DFT results

We ran r²SCAN on a Zn atom (bonded to 4 O; 2.85 Å from the defect) at an O vacancy (charge 0; the missing O was bonded to 2 Ga and 1 Zn; nearest metals Ga at 1.4 Å, Ga at 1.5 Å, Zn at 2.8 Å, In at 2.9 Å and In at 3.4 Å) in amorphous InGaZnO<sub>4</sub> (remark: such values missed their lab check; a learned potential made the glass; includes a lasting rearrangement of the glass) and found that its ⁶⁷Zn quadrupolar coupling constant C_Q is 16.1 MHz and its η (EFG) is 0.73.